Within r2SCAN+rVV10, Ag$_2$WS$_4$ (silver tetrathiotungstate) (space group No. 111) (at 300 K) is found to have a κ-weighted median phonon group velocity for transport along the least conductive direction of 0.96 km s⁻¹ and a median lifetime of the phonons responsible for heat conduction along the hardest heat-flow direction of 16 ps.

Pt$_3$Sn$_4$ (space group No. 166) was studied in PBEsol + spin-orbit coupling, where its Eliashberg coupling constant λ equals 0.47, its proportion of the total e-ph coupling strength λ carried by the three lowest-lying branches equals 43 %, its T$_c$ equals 0.42 K, its anisotropic superconducting transition temperature equals 0.51 K, its T$_c$^McMillan equals 0.50 K and its Allen–Dynes T$_c$ equals 0.50 K.